crystal; theory; shortest distance across [Å]; interface dipole [eV]
Fm-3m HfC(100) on P4/nmm CaHBr(001); r2SCAN+rVV10; 3.47; 0.38
tetragonal Sn(110)/wurtzite-stannite Cu2MgSiSe4(010); r2SCAN+rVV10; 2.61; 0.09
fcc Co(111)/tetragonal BaZrN2(001); r2SCAN+rVV10; 3.19; 2.83
P21/m Nb2Se3(10-1) on F-43m TaRuSb(110); r2SCAN+rVV10; 2.51; 0.66